Within r2SCAN+rVV10, the (011) surface of PrGaTe2 (P21/m) is found to have a surface formation energy of 0.58 J m⁻².

Within r2SCAN+rVV10, the (101) surface plane of neodymium diantimonide (NdSb2) (Cmce) is found to have a surface formation energy of 0.82 J m⁻².

Within r2SCAN meta-GGA, the (101) surface of Pr2Pd3Ge5 (Ibam) is found to have a surface formation energy of 0.95 J m⁻².

The (001) surface of CaWO4 (I41/a) was studied in r2SCAN+rVV10, where its surface formation energy equals 0.75 J m⁻².

Within r2SCAN+rVV10, CdTe5Zn4(10-11) surface (P3m1) (remark: may be polar) is found to have a surface formation energy of 0.46 J m⁻².

Within r2SCAN meta-GGA, the (101) surface of TaNiB2 (Pnma) (no spin) is found to have a surface formation energy of 3.09 J m⁻².

The (102) surface of Gd2ICl5 (Pm) was studied in r2SCAN meta-GGA, where its surface formation energy equals 0.06 J m⁻².

Within r2SCAN+rVV10, the (112) surface of Pr3Mg7In4 (C2/m) is found to have a surface formation energy of 1.00 J m⁻².